Calculated properties

PBEsol on HSE06 geometries run on w-AlN, Tc_Al, charge -2, spin 2, about Cs symmetry, nucleus: Al with 4 N at 1.81 to 1.92 Å, 3.27 Å from the atom with the most spin, mean of 2 alike (remark: the isotropic part lacks core polarization) finished: ²⁷Al isotropic hyperfine coupling constant = 4.39 MHz, ²⁷Al anisotropic hyperfine constant b (A∥ = a + 2b) = -0.43 MHz